Q: What does DFT (r2SCAN) give for orthorhombic Al$_{3}$CuRu$_{2}$ [Amm2]?
A: The D(E) averaged from about 0.2 eV below to about 0.2 eV above E$_{F}$ is 0.398 states/eV per atom, the ħω_p (directional average) is 4.503 eV and the direction-averaged ρλ is 13.42 10⁻¹⁶ Ω m².

Q: What does DFT (r2SCAN) give for cubic NiAgScMg [F-43m]?
A: The D(E) averaged from about 0.2 eV below to about 0.2 eV above E$_{F}$ is 0.646 states/eV per atom, the Fermi-surface average of v$_{F}$ is 5.556 10⁵ m/s, the ħω_p (directional average) is 5.808 eV and the direction-averaged ρλ is 8.844 10⁻¹⁶ Ω m².

Task: estimate the WC result for tetragonal Sc$_{2}$S [P4/nmm] (-0.75% isotropic strain within the (100) plane).
Answer: D(E) averaged from about 0.2 eV below to about 0.2 eV above E$_{F}$ 0.794 states/eV per atom

Task: estimate the hybrid DFT (HSE06) result for cubic AgAuMg$_{2}$ [Fm-3m].
Answer: D(E) averaged from about 0.2 eV below to about 0.2 eV above E$_{F}$ 0.237 states/eV per atom and Fermi-surface average of v$_{F}$ 14.50 10⁵ m/s

Q: What does DFT (PBEsol) give for orthorhombic InScSb$_{2}$Te$_{6}$ [Imm2] (remark: doubtful)?
A: The D(E) averaged from about 0.2 eV below to about 0.2 eV above E$_{F}$ is 0.386 states/eV per atom.

Task: estimate the DFT (r2SCAN) result for tetragonal AlGaCu [P4/nmm].
Answer: D(E) averaged from about 0.2 eV below to about 0.2 eV above E$_{F}$ 0.266 states/eV per atom, ħω_p (directional average) 8.008 eV, in-plane Drude plasma frequency 8.144 eV, ω$_{p}$ ∥ c 7.727 eV, direction-averaged ρλ 9.379 10⁻¹⁶ Ω m² and ρλ figure of merit for basal-plane transport 9.084 10⁻¹⁶ Ω m²

Task: estimate the DFT (r2SCAN) result for orthorhombic Mo$_{2}$NbHfC$_{4}$ [Cmmm].
Answer: D(E) averaged from about 0.2 eV below to about 0.2 eV above E$_{F}$ 0.396 states/eV per atom

Task: estimate the SOGGA result for tetragonal Pt$_{6}$MoAl [P4/mmm].
Answer: D(E) averaged from about 0.2 eV below to about 0.2 eV above E$_{F}$ 0.780 states/eV per atom

Q: What does DFT (PBEsol) give for Ba2ScSnO6 [Fm-3m]?
A: The D(E) averaged from about 0.2 eV below to about 0.2 eV above E$_{F}$ is 0.783 states/eV per atom.

Q: What does DFT (PBEsol) give for monoclinic ordered TaGe$_{0.5}$Si$_{1.5}$ [C2]?
A: The D(E) averaged from about 0.2 eV below to about 0.2 eV above E$_{F}$ is 0.333 states/eV per atom, the VRH shear modulus G is 111.2 GPa, the Hill Young's modulus E$_{H}$ is 275.9 GPa, the ħω_p (directional average) is 4.189 eV, the direction-averaged ρλ is 16.84 10⁻¹⁶ Ω m² and the Hill-averaged Poisson ratio is 0.241.

Q: What does HSE03 give for tetragonal SrPt$_{2}$SiAl [I-4m2] (lattice fixed to that of SrPt$_{2}$GaAl)?
A: The D(E) averaged from about 0.2 eV below to about 0.2 eV above E$_{F}$ is 0.444 states/eV per atom.

Q: What does DFT (r2SCAN) give for orthorhombic ordered HfTa$_{0.5}$Nb$_{0.5}$Ge [Immm] (shear strain of +4.5% between the [001] and [010] directions)?
A: The D(E) averaged from about 0.2 eV below to about 0.2 eV above E$_{F}$ is 0.417 states/eV per atom, the strain energy E$_{s}$ is 9.588 meV atom⁻¹ and the σ$_{shear}$ is 3.724 GPa.

Q: What does optB88-vdW give for CsCl-type InPd?
A: The D(E) averaged from about 0.2 eV below to about 0.2 eV above E$_{F}$ is 0.400 states/eV per atom and the Fermi-surface average of v$_{F}$ is 8.876 10⁵ m/s.

Q: What does rMS-RPBEl give for D022 TiAl3 [I4/mmm]?
A: The D(E) averaged from about 0.2 eV below to about 0.2 eV above E$_{F}$ is 0.436 states/eV per atom and the Fermi-surface average of v$_{F}$ is 4.732 10⁵ m/s.

Q: What does AM05 give for tetragonal PbGaZn$_{2}$Li [I-4m2]?
A: The D(E) averaged from about 0.2 eV below to about 0.2 eV above E$_{F}$ is 0.338 states/eV per atom.

Q: What does DFT (PBEsol) give for tetragonal NiIrFe [I4mm]?
A: The D(E) averaged from about 0.2 eV below to about 0.2 eV above E$_{F}$ is 1.231 states/eV per atom, the Fermi-surface average of v$_{F}$ is 3.214 10⁵ m/s, the spin polarisation in the vicinity of the Fermi level is 7.89 %, the VRH shear modulus G is 128.6 GPa, the Hill Young's modulus E$_{H}$ is 329.3 GPa and the elastic stiffness coefficient c$_{11}$ is 460.8 GPa.

Q: What does DFT (r2SCAN) give for hexagonal ZnIrNb [P-6m2]?
A: The D(E) averaged from about 0.2 eV below to about 0.2 eV above E$_{F}$ is 0.618 states/eV per atom, the Fermi-surface average of v$_{F}$ is 4.842 10⁵ m/s, the ħω_p (directional average) is 5.588 eV, the in-plane Drude plasma frequency is 5.212 eV, the ω$_{p}$ ∥ c is 6.275 eV and the direction-averaged ρλ is 9.206 10⁻¹⁶ Ω m².

Task: estimate the rev-vdW-DF2 result for Hf2TiInC [P4/mmm].
Answer: D(E) averaged from about 0.2 eV below to about 0.2 eV above E$_{F}$ 0.686 states/eV per atom

Task: estimate the DFT-LDA result for tetragonal AlZnCu$_{4}$TiSc [P4/mmm].
Answer: D(E) averaged from about 0.2 eV below to about 0.2 eV above E$_{F}$ 0.377 states/eV per atom

Task: estimate the r²SCAN+rVV10 result for HfSn2Se5Te [Cm].
Answer: D(E) averaged from about 0.2 eV below to about 0.2 eV above E$_{F}$ 0.218 states/eV per atom

Task: estimate the DFT-LDA result for AgCu6Ge [P-6m2].
Answer: D(E) averaged from about 0.2 eV below to about 0.2 eV above E$_{F}$ 0.304 states/eV per atom

Task: estimate the DFT (PBEsol) result for tetragonal InAuAg$_{2}$ [P4/mmm].
Answer: D(E) averaged from about 0.2 eV below to about 0.2 eV above E$_{F}$ 0.290 states/eV per atom, Fermi-surface average of v$_{F}$ 12.02 10⁵ m/s, VRH shear modulus G 25.81 GPa, Hill Young's modulus E$_{H}$ 72.06 GPa, elastic stiffness coefficient c$_{11}$ 137.0 GPa and elastic stiffness coefficient c$_{12}$ 119.3 GPa

Task: estimate the DFT (r2SCAN) result for Nb2ZnC [P63/mmc] (-1% biaxial strain in the (10-10) plane).
Answer: D(E) averaged from about 0.2 eV below to about 0.2 eV above E$_{F}$ 0.332 states/eV per atom, strain energy E$_{s}$ 2.708 meV atom⁻¹ and direction-averaged in-plane stress σ$_{ip}$ (positive for tension) -3.070 GPa

Task: estimate the DFT (r2SCAN) result for Mg2CoSn [P63/mmc] (-2% uniaxial strain along [11-20]).
Answer: D(E) averaged from about 0.2 eV below to about 0.2 eV above E$_{F}$ 0.528 states/eV per atom, strain energy E$_{s}$ 2.790 meV atom⁻¹ and uniaxial stress (tension positive) -2.494 GPa